Calculated properties

r2SCAN+U+rVV10 predicts that AgMnSbBr₆ (Pnn2) has a mass per unit volume of 4.91 g cm⁻³ and an E_compound − E_competing phases of 40 meV atom⁻¹.

DFT-r2SCAN predicts that La2Ni6Zn9Al2 (R-3m) has a mass per unit volume of 7.42 g cm⁻³, an atomization energy per atom of 3.22 eV/atom and a total density of states (TDOS) at E_F of 0.658 per eV per atom.

r2SCAN+rVV10 predicts that Ta₈CoTe (Cmcm) has a mass per unit volume of 14.84 g cm⁻³, an E_compound − E_competing phases of 83 meV atom⁻¹, an atomization energy per atom of 7.47 eV/atom and a total density of states (TDOS) at E_F of 0.87 per eV per atom.

r2SCAN+rVV10 gives Bi₂CuO₂I₃ (P2₁/m) a mass per unit volume of 7.23 g cm⁻³, an E_compound − E_competing phases of 23 meV atom⁻¹ and an atomization energy per atom of 3.26 eV/atom.

DFT-PBE predicts that TaRe₂P₂ (P6₃/mmc) has a mass per unit volume of 13.79 g cm⁻³, an E_compound − E_competing phases of 135 meV atom⁻¹, an atomization energy per atom of 6.58 eV/atom and a total density of states (TDOS) at E_F of 0.32 per eV per atom.

r2SCAN+rVV10 predicts that HgIBr (P2₁2₁2₁) has a mass per unit volume of 6.25 g cm⁻³ and an atomization energy per atom of 1.65 eV/atom.

DFT-r2SCAN predicts that LaPtIn₄ (Cmcm) has a mass per unit volume of 9.10 g cm⁻³, an E_compound − E_competing phases of -18 meV atom⁻¹, an atomization energy per atom of 3.90 eV/atom and a total density of states (TDOS) at E_F of 0.31 per eV per atom.

DFT-PBEsol gives Na2Co3Ni9Ge4As3 (P-6) a mass per unit volume of 7.73 g cm⁻³ and a total density of states (TDOS) at E_F of 0.66 per eV per atom.

DFT-r2SCAN predicts that SrHgSiTe4 (I222) has a mass per unit volume of 5.71 g cm⁻³, an E_compound − E_competing phases of 32 meV atom⁻¹ and an atomization energy per atom of 2.94 eV/atom.

DFT-r2SCAN predicts that Tc₂Be₃B (P6₃/mmc) has a mass per unit volume of 7.03 g cm⁻³, an E_compound − E_competing phases of 129 meV atom⁻¹, an atomization energy per atom of 5.35 eV/atom and a total density of states (TDOS) at E_F of 0.35 per eV per atom.

DFT-PBE gives MgTiN₂ (R-3m) a mass per unit volume of 4.19 g cm⁻³, an E_compound − E_competing phases of -120 meV atom⁻¹ and an atomization energy per atom of 5.64 eV/atom.

DFT-PBEsol predicts that LaRhP (P6₃/mmc) has a mass per unit volume of 7.56 g cm⁻³ and a total density of states (TDOS) at E_F of 0.90 per eV per atom.

DFT-r2SCAN predicts that Eu2HfO4Cl2 (I4/mmm) has a mass per unit volume of 7.14 g cm⁻³, an E_compound − E_competing phases of 75 meV atom⁻¹ and an atomization energy per atom of 5.86 eV/atom.

DFT-r2SCAN predicts that La₄Ni₃O₉ (Immm) has a mass per unit volume of 7.09 g cm⁻³, an E_compound − E_competing phases of 53 meV atom⁻¹, an atomization energy per atom of 6.14 eV/atom and a total density of states (TDOS) at E_F of 0.14 per eV per atom.

DFT-r2SCAN gives LiCaBO₃ (P-6c2) a mass per unit volume of 2.58 g cm⁻³ and an atomization energy per atom of 5.90 eV/atom.

DFT-r2SCAN gives CrB₃P₅ (P3m1) a mass per unit volume of 3.51 g cm⁻³, an E_compound − E_competing phases of 60 meV atom⁻¹ and an atomization energy per atom of 4.74 eV/atom.

DFT-r2SCAN gives CaEu₂SnS₄ (Cmmm) a mass per unit volume of 4.91 g cm⁻³, an E_compound − E_competing phases of 55 meV atom⁻¹ and an atomization energy per atom of 4.60 eV/atom.

DFT-r2SCAN predicts that anhydrite II (CaSO₄) has a mass per unit volume of 2.97 g cm⁻³, an E_compound − E_competing phases of -255 meV atom⁻¹ and an atomization energy per atom of 5.13 eV/atom. As measured, it has a density of 3 g/cm³ (anhydrite) and a cohesive energy of 2887.8 kJ/mol (298 K, standard enthalpy of atomisation).

DFT-r2SCAN gives KNa₂As (Fm-3m) a mass per unit volume of 2.70 g cm⁻³ and an atomization energy per atom of 1.98 eV/atom.

DFT-r2SCAN gives Y2PtSn (Amm2) (no spin) a mass per unit volume of 8.21 g cm⁻³, an atomization energy per atom of 5.36 eV/atom and a total density of states (TDOS) at E_F of 0.501 per eV per atom.

DFT-PBE predicts that LiSrAuGe (F-43m) has a mass per unit volume of 7.08 g cm⁻³, an E_compound − E_competing phases of 188 meV atom⁻¹, an atomization energy per atom of 2.92 eV/atom and a total density of states (TDOS) at E_F of 0.117 per eV per atom.

DFT-r2SCAN gives CuB₂AsS₂ (I-4m2) a mass per unit volume of 4.40 g cm⁻³ and an atomization energy per atom of 4.41 eV/atom.

r2SCAN+rVV10 predicts that RbInS2 (I4/mcm) has a mass per unit volume of 4.10 g cm⁻³, an E_compound − E_competing phases of 24 meV atom⁻¹ and an atomization energy per atom of 3.56 eV/atom.

DFT-r2SCAN predicts that Li₂LuPd (F-43m) has a mass per unit volume of 6.77 g cm⁻³, an E_compound − E_competing phases of 153 meV atom⁻¹, an atomization energy per atom of 3.22 eV/atom and a total density of states (TDOS) at E_F of 0.45 per eV per atom.